formula  space group  system  theory  result
Ta4Pd  Fmmm  (001) surface, 11.1 Å film  DFT-HSE06  computed band gap 0.00 eV
YNiCuSi2  I-4m2  neutral silicon-site vacancy, supercell size: 25 atoms, reference: pure elements  PET-OMat-S (machine-learned potential)  formation enthalpy 2.54 eV